Calculated properties

Si(110) slab with H atoms on the remaining surface sites, band of the rock of GeH3 bonded to Si (mixed with the motion of the slab's own bonds; 2 modes per cell) at the reacting site before the step GeH3* → GeH* + H2(g) (at two bonded surface atoms (Si-GeH3 and Si-H)), cell area 1.3 nm²
functional: r²SCAN+rVV10
remark: not checked against measurements; this method's intensities are noisy on Si and Ge, and weak ones by twofold or more
infrared intensity per cell for polarization perpendicular to the surface: 1.6 km/mol

amorphous SiO2 with 4.1 OH/nm², band of the O-H stretch of hydrogen-bonded OH bonded to Si (the highest in wavenumber of 3 such; one mode per cell) at the reacting site before the step O-H* + SiMe3Cl → O-SiMe3* + HCl, cell area 1.5 nm²
functional: rev-vdW-DF2
remark: not checked against measurements; one small patch, and a learned potential made the glass
infrared intensity per cell for polarization perpendicular to the surface: 5.0 km/mol